When an intermediate in the gas-phase ligand-exchange reaction PtF6 + SiH2I2 → PtF5I + SiH2FI (triplet, whose only reacting bonds are the old Pt-F and the new Si-F) is calculated with ωB97X-D3(BJ), the Pt-F distance (bond that the reaction breaks) is 2.10 Å, the Pt-F Mayer bond order (bond that the reaction breaks) is 0.27, the Si-I distance (bond that the reaction breaks) is 6.09 Å, the Si-I Mayer bond order (bond that the reaction breaks) is 0.00, the Pt-I distance (bond that the reaction forms) is 3.40 Å and the Pt-I Mayer bond order (bond that the reaction forms) is 0.00.

We ran HSE06 on r2SCAN geometries on an O atom (bonded to 3 Ga and 1 Zn; 3.68 Å from the defect) at interstitial H (charge +1; as a hydroxyl; nearest metals Ga at 2.5 Å, Ga at 2.6 Å, Ga at 2.6 Å, Ga at 3.1 Å and Ga at 3.2 Å) in amorphous indium gallium zinc oxide with an atomic ratio of In:Ga:Zn = 1:4:1 (remark: such values missed their lab check; a learned potential made the glass) and found that its quadrupole coupling C_Q of ¹⁷O is 3.74 MHz.